formula, space group, system, functional, remark, result
Cd₂SSe, P3m1, "uniaxial [112̄0] strain of +1.5%, laterally clamped", PET-MAD-S 1.6 (machine-learned potential), -, ΔE vs. the undeformed cell 1.385 meV/atom; uniaxial tensile stress (negative in compression) 1.124 GPa
zinc-blende AlP, F-43m, +2.25% shear strain between [110] and [001], PBE0, doubtful: it includes the strain energy of another functional's geometry, ΔE vs. the undeformed cell 2.238 meV/atom
AsIn₃P₂, P3m1, (0001)-plane biaxial strain: -1.5%, SCAN, -, ΔE vs. the undeformed cell 6.333 meV/atom; avg. in-plane stress (+ = tension) -2.215 GPa
CoFe₂Ni, P4/mmm, "uniaxial [100] strain of -2.25%, laterally clamped", DFT (LDA), doubtful: it includes the strain energy of another functional's geometry, ΔE vs. the undeformed cell -12.91 meV/atom